{"compound": "Zr substituting for Hf at the 180° domain wall on (010) in ferroelectric orthorhombic (Pca2_1) Hf0.5Zr0.5O2", "system": "with the tetragonal pattern kept and the polar layers in register, cations ordered in planes that alternate along c, at +1% biaxial strain across the polar axis, charge 0, defect at (0, 0, 0) of the non-polar parent's cell, one defect per 53 Å² of wall, wall moving with oxygen staying in its cation tetrahedron", "method": "r²SCAN on r²SCAN+rVV10 geometries", "remark": "not checked against measurements", "energy barrier for the domain wall to step through the defect in the easier direction [eV]": 0.147, "energy barrier for the domain wall to step through the defect in the harder direction [eV]": 0.172, "overall barrier to wall passage through the defect, lower-barrier direction [eV]": 0.222, "overall energy barrier for the domain wall to pass the defect, harder direction [eV]": 0.223, "domain-wall propagation barrier in the absence of the defect, at equal wall area [eV]": 0.203}